Task: estimate the GGA-PBEsol result for V3Cr7W2 (Immm).
Answer: E$_{form}$ -0.05 eV/atom

Task: estimate the RPA@r2SCAN result for TaVIr2 (I-4m2).
Answer: E$_{form}$ -0.53 eV/atom

Q: What does r²SCAN give for triclinic Ta$_3$NbN$_4$O$_4$ (P1)?
A: The E$_{form}$ is -2.16 eV/atom.

Task: estimate the HSE06 result for tetragonal LiZn$_2$GaS$_4$ (I-42m).
Answer: E$_{form}$ -1.04 eV/atom

Task: estimate the revTPSS result for orthorhombic Na$_2$GeCl$_4$ (Cmmm).
Answer: E$_{form}$ -1.41 eV/atom

Task: estimate the SCAN result for tetragonal VTiSi (P4/nmm) (remark: doubtful: it includes the strain energy of another functional's geometry).
Answer: E$_{form}$ -0.38 eV/atom

Q: What does RPA@r2SCAN give for RuWO4 (I41md)?
A: The E$_{form}$ is -1.65 eV/atom.

Task: estimate the rMS-RPBEl result for TaPt (P4/mmm).
Answer: E$_{form}$ -0.71 eV/atom

Task: estimate the r2SCAN+rVV10 result for monoclinic HgAl$_2$Se$_2$Te$_2$ (C2).
Answer: E$_{form}$ -0.62 eV/atom

Q: What does SG4 give for tetragonal Ca$_4$AgZn (P4/mmm)?
A: The E$_{form}$ is -0.14 eV/atom.

Q: What does TPSS give for orthorhombic Ca$_2$Pt$_2$Ga (Immm) (remark: doubtful: it includes the strain energy of another functional's geometry)?
A: The E$_{form}$ is -0.89 eV/atom.

Task: estimate the r²SCAN result for orthorhombic MnInSi (Pmmm).
Answer: E$_{form}$ 0.16 eV/atom

Task: estimate the GGA-PBEsol result for cubic La$_4$O (Pm-3m).
Answer: E$_{form}$ -1.17 eV/atom

Q: What does r²SCAN give for orthorhombic Ga$_3$BP$_4$ (Amm2)?
A: The E$_{form}$ is -0.34 eV/atom.

Q: What does BEEF-vdW give for YSc6GaN8 (Cmmm) (remark: doubtful: it includes the strain energy of another functional's geometry)?
A: The E$_{form}$ is -1.58 eV/atom.

Task: estimate the SCAN+rVV10 result for rhombohedral ZrNb$_2$N$_3$ (R32) (remark: doubtful: it includes the strain energy of another functional's geometry).
Answer: E$_{form}$ -1.58 eV/atom

Q: What does r²SCAN give for cubic CaYAgIn (F-43m)?
A: The E$_{form}$ is -0.47 eV/atom.

Task: estimate the r²SCAN result for rhombohedral CdGaAsTe (R3m).
Answer: E$_{form}$ -0.38 eV/atom

Task: estimate the r²SCAN result for Lu2AgSn (Fm-3m).
Answer: E$_{form}$ -0.47 eV/atom

Task: estimate the vdW-DF-C09 result for orthorhombic KCaI$_2$Br (Cmcm).
Answer: E$_{form}$ -2.20 eV/atom

Q: What does rVV10 give for A15 V$_3$Pt (Pm-3n)?
A: The E$_{form}$ is -0.39 eV/atom.

Q: What does optB86b-vdW give for TaMnCrS6 (Cm) (remark: doubtful: it includes the strain energy of another functional's geometry)?
A: The E$_{form}$ is -0.89 eV/atom.

Q: What does rMS-RPBEl give for LiHfRhPb (F-43m)?
A: The E$_{form}$ is -0.51 eV/atom.

Q: What does GGA-PBEsol give for cubic La$_2$IrRh (Fm-3m)?
A: The E$_{form}$ is -0.54 eV/atom.

Q: What does GGA-PBEsol give for Sc4HfCu (P4/mmm)?
A: The E$_{form}$ is -0.05 eV/atom.

Q: What does HSE06 give for tetragonal Mo$_2$CuAl (P4/mmm)?
A: The E$_{form}$ is 0.02 eV/atom.

Q: What does WC give for Sn6SiO8 (F-43m)?
A: The E$_{form}$ is -1.60 eV/atom.

Q: What does GGA-PBEsol give for rhombohedral Hg$_4$SSe$_2$Te (R3m)?
A: The E$_{form}$ is -0.17 eV/atom.

Q: What does r2SCAN-L give for cubic HfPdCuIn (F-43m)?
A: The E$_{form}$ is -0.42 eV/atom.

Task: estimate the LDA result for monoclinic GaAlAs$_2$ (P2$_1$/m).
Answer: E$_{form}$ -0.19 eV/atom

Task: estimate the GGA-PBEsol result for Rb2I2Br3Cl (R3m).
Answer: E$_{form}$ -1.13 eV/atom

Task: estimate the HSE06 result for trigonal RuAu (P-3m1).
Answer: E$_{form}$ 0.22 eV/atom